First-principles data

Hg2Zn3CdS2Se4 (P1, #1)
functional: HSE06
cell volume per atom: 25 Å^3/atom

KOsOBr4 (C2/m), sheet, 1 layer
functional: r2SCAN+D3(BJ)
remark: doubtful
net magnetization: 0.0 μ_B/atom

Zn2SnSiAs4 (I-42m, #121)
functional: PBEsol
cell volume per atom: 23 Å^3/atom

CoC4N2H8O4 (C2/m), sheet, 1 layer
functional: HSE06+D3
maximum atom-resolved spin moment: 2.722 μ_B

Sc-Pt-Ag-In compound ScPtAgIn (F-43m, #216), (110)-oriented surface, 7.0 Å film
functional: r2SCAN
mean nearest-neighbour distance: 2.762 Å
slab thickness between the outermost nuclei: 5.246 Å
shortest interatomic distance: 2.705 Å

Ru-Al compound RuAl5 (I4/mcm, #140)
functional: LDA
DOS within ~0.4 eV of E_F: 0.458 states/eV per atom

Mg-Sc-Ir-Pt compound MgScIrPt (P4mm, #99)
functional: r2SCAN
unit cell dimension a: 3.229 Å
c-axis length: 6.159 Å

Ga5AlNP5 (Pm), Zn substituting for Ga (site 4 of 5), 1 in 10
functional: AM05
remark: doubtful: it includes the strain energy of another functional's geometry
ΔE_sub: 1.2 eV

La2Rh3Ge (lanthanum rhodium germanide) (P63/mmc, #194)
functional: r2SCAN
DOS within ~0.4 eV of E_F: 0.640 states/eV per atom

Cu8Sb (copper antimonide) (I4/mmm, #139), point defect V_Cu^{0} (next to 11 Cu and 1 Sb), 27-atom cell
functional: HSE06
DOS within ~0.4 eV of E_F: 0.237 states/eV per atom

KHoS2 (R-3m), (11-20) surface, 4.0 Å film
functional: SOGGA
remark: not the ground state
net magnetization: 1.0 μ_B/atom

WB (tungsten boride) (C2/c, #15), point defect Cl_B, 1 in 14
functional: HSE06
ΔE_sub: 7.3 eV

Mg-Sc-Ga compound MgScGa (P63/mmc, #194), (10-10)-oriented surface, 4.1 Å film
functional: r2SCAN
E_vac − E_F: 3.4 eV

Ti-Mo-Rh compound Ti2Mo2Rh (I4/mmm, #139), (110)-oriented surface, 6.6 Å film
functional: BEEF-vdW
E_vac − E_F: 4.6 eV

L12 Pd3Sn (Pm-3m, #221), point defect Ta_Pd, 1 in 24
functional: r2SCAN
unit cell dimension a: 4.013 Å
mean distance between the dopant and its 12 nearest neighbours: 2.836 Å
lattice volume change on a per-atom basis: 0.819 %

Ag2SnSe2Te (Cm, #8), point defect Bi_Te, 1 in 6
functional: AM05
calculated energy separation between the highest filled and lowest empty states: 0.000 eV

Rb2NaRhBr6 (rubidium sodium rhodium bromide) (P-3m1, #164)
functional: r2SCAN+SOC
remark: doubtful: it includes the strain energy of another functional's geometry
heat of formation: -1.5 eV/atom

Mn6BGe2 (P31m, #157), point defect V_Ge^{0}, 27-atom cell
functional: r2SCAN
average nearest-neighbor outward relaxation at the defect site: -0.047 Å
max. displacement of host atoms: 0.102 Å

Mn7InN2 (manganese indium nitride) (P4/mmm, #123), point defect V_Mn^{0} (site 3 of 4), 40-atom cell
functional: PBEsol
remark: doubtful
DOS within ~0.4 eV of E_F: 0.929 states/eV per atom
spin polarisation near the Fermi level: -26.41 %
total spin moment per cell: 21.34 μ_B
maximum atom-resolved spin moment: 2.645 μ_B

SnSe3 (tin selenide) (P21/m, #11), (100)-oriented surface, 16.8 Å film
functional: HSE06
remark: doubtful: the gap is so narrow that the bands may be crossed or inverted
calculated lowest direct band-gap energy E_dir: 0.302 eV

Chevrel-phase YMo6S8, point defect Y_i^{0}, 30-atom cell
functional: GFN1-xTB (tight binding)
remark: doubtful: the average over energy may be far from the value at the Fermi level itself, and can even change the other way
DOS within ~0.4 eV of E_F: 0.340 states/eV per atom

Ti2MoWGe4Si4 (C222)
functional: r2SCAN
cell volume per atom: 15 Å^3/atom

La-Pt-Pd compound LaPtPd4 (Cmmm, #65)
functional: SG4
cell volume per atom: 18 Å^3/atom

beta-MgMoO4, point defect Zn_Mo (site 2 of 2), 1 in 4
functional: BLYP
calculated energy separation between the highest filled and lowest empty states: 0.288 eV

HfNb2Ga2 (P4/mbm)
functional: PET-OMAD-S (machine-learned potential)
G_Hill: 85.10 GPa
Young's modulus (Voigt–Reuss–Hill average): 212.6 GPa
elastic modulus C11: 256.1 GPa
elastic modulus C12: 84.89 GPa
elastic modulus C13: 92.72 GPa
elastic modulus C33: 219.3 GPa

V-Al compound V2Al3 (C2/m, #12), point defect Al_V^{0}, 30-atom cell, V-rich
functional: r2SCAN
ΔE_f: 1.2 eV

La-Co-Bi compound La4CoBi2 (I4/mmm, #139), (100)-oriented surface, 9.9 Å film
functional: SOGGA
remark: doubtful: it includes the strain energy of another functional's geometry
γ_surf: 0.8 J m⁻²

Pd5HgP (palladium mercury phosphide) (P4/mmm, #123), point defect Au_Hg, 1 in 4
functional: r2SCAN
DOS within ~0.4 eV of E_F: 0.418 states/eV per atom

Y3SeS2 (P-3m1, #164), point defect Sc_Y (next to 6 S), 1 in 12
functional: r2SCAN+SOC
DOS within ~0.4 eV of E_F: 0.476 states/eV per atom

Sn2ZrF8 (C2/m), Bi substituting for Sn, 1 in 6
functional: rVV10
remark: doubtful: differences from other cells or methods may come from unequal k-meshes, smearings or other settings
maximum atom-resolved spin moment: 0.226 μ_B

Ba2MgAl2As4 (barium magnesium aluminum arsenide) (P-1, #2), point defect Na_Mg, 1 in 4
functional: vdW-DF2
remark: doubtful: it includes the strain energy of another functional's geometry
ΔE_sub: 0.2 eV

Rh-Co-Ni-Al compound RhCo2Ni2Al5 (P4/mmm, #123), (110)-oriented surface, 8.1 Å film
functional: MACE-MPA-0 (machine-learned potential)
γ_surf: 1.8 J m⁻²